Computed values

Calculations on CoRh (#164) (uniaxial [11-20] strain of -1%) with GGA-PBE yield a net magnetization of 0.00 μB per atom. Calculations on YMnO3 (R-3c) with GGA-PBE yield a net magnetization of 0.80 μB per atom. As measured, YMnO3 (hexagonal, P63cm) has a saturation moment per atom of 0.04 μB (in a saturating field, average per Mn over oxygen-deficient strained film on Al2O3 with coexisting ferromagnetic and antiferromagnetic regions, SQUID magnetometry).